First-principles data

At the ωB97M-V/C-PCM//B3LYP-D4 level, Si–N bond cleavage by HF together with H3O⁺ in the silicon nitride cluster model Si(NHSiH3)2(OH)-NHSiH3 in aqueous solution (3 further explicit waters, etchant at 1 mol/L, its parts already together, associative path) (remark: this method missed its lab check) shows a Gibbs free energy of the reactant complex relative to the separated reactants at 25 °C of 1.5 kJ/mol, a Gibbs free energy of the first transition state (Si-F bond formation and 2 H transfers) relative to the separated reactants at 25 °C of 26.5 kJ/mol, a relative Gibbs energy of intermediate 1 (adduct, 25 °C, separated reactants = 0) of -14.2 kJ/mol, a ΔG of TS2 vs. separated reactants (H transfer, 25 °C) of -19.0 kJ/mol, a Gibbs free energy of the second intermediate (adduct) relative to the separated reactants at 25 °C of -42.5 kJ/mol and a ΔG(separated reactants → Si-N cleavage TS3) at 25 °C of -19.5 kJ/mol.
According to r²SCAN-D4//PBE0-D3(BJ), the gas-phase reaction cod → cyclo[CH2CH2CHCHCH2CHCHCH] + H (cod: 1,5-cyclooctadiene) (remark: not checked against measurements) has a ΔH_rxn at 298 K of 326.8 kJ/mol.
According to DFT (r2SCAN), B2 RuSi has a cell parameter a of 2.9137 Å. Experiment gives it a = 2.9 Å (α, CsCl type).
At the PBEsol ΔSCF on r²SCAN+rVV10 geometries level, a surface Si atom (bonded to 3 Si, and to Hf of the adsorbate; 0.3 Å below the adsorbate-free surface's top heavy atom) beside the adsorbed product of the step HfCp(NMe2)3 → Hf(C5H5)(NMe2)2* + NMe2* on bare Si(100), with buckled dimers (p(2×2)) (coverage 0.85 per nm²) (remark: its lab check passed, but had no case like this; the product may have lower forms) shows a Si 2p3/2 binding energy (referenced to the vacuum level of the adsorbate-free surface, calibrated to one measured line) of 104.11 eV and a ΔBE(Si 2p3/2) vs. the substrate peak of -0.23 eV.
At the DFT (r2SCAN) level, one F atom replacing one O atom in amorphous Ga-Zn oxide (Ga:Zn atomic ratio 1:2) (at an O site originally bonded to Ga at 1.87 Å, Zn at 1.99 Å, Zn at 2.20 Å, Zn at 2.21 Å) (remark: a learned potential made the glass; not checked against measurements; one site in one model) shows an energy of the oxygen vacancy filling reaction with half a molecule of F2 (defect charge 0 unfilled and +1 filled, Fermi level at the conduction band minimum, negative if favoured) of -4.17 eV and an energy of the oxygen vacancy filling reaction with half a molecule of F2 (defect charge +2 unfilled and +1 filled, Fermi level at the conduction band minimum, negative if favoured) of -4.93 eV.
At the r²SCAN+rVV10 level, a Pt atom (in C9H15Pt; bonded to 8 C) of the adsorbed product of the step Pt(MeCp)Me3 → C9H15Pt* + H* (Pt(MeCp)Me3 dissociates at a C-H bond of the ring's methyl) on clean Ru(0001) (coverage 0.99 per nm²) (remark: the product may have lower forms) shows a shortest Pt-C bond distance of 2.04 Å, a longest Pt-C bond distance of 2.48 Å and a height h above the top non-H atom of the adsorbate-free slab of 4.3 Å.
At the PBE0-D3(BJ)//ωB97X-D3(BJ) level, gaseous Zr(NEt2) (name: (diethylamido)zirconium) (remark: not checked against measurements; a ground state's spin is unsure) shows an ionisation energy (vertical) of 5.48 eV, an adiabatic ionisation energy to the rearranged cation of 5.29 eV, a vertical EA of 0.44 eV and an EA_ad of 0.56 eV.
At the DFT (r2SCAN) level, an O atom (bonded to 3 In and 1 Zn; 3.30 Å from the defect) at an O vacancy (charge +2; the missing O was bonded to 3 In and 1 Ga; nearest metals Ga at 1.6 Å, In at 2.1 Å, In at 2.5 Å, In at 2.8 Å and In at 3.3 Å) in a-In–Ga–Zn–O with cation ratio In:Ga:Zn = 4:1:1 (remark: not checked against measurements; a learned potential made the glass; without the cell's charged background, about 0.2 eV higher per unit of positive charge; with the core hole its sign may differ) shows an O 1s BE shift (initial state only) vs. mean O BE of the defect-free film of 0.68 eV and a ΔE_B(O 1s, initial state) with respect to the same site in the defect-free cell of -0.23 eV.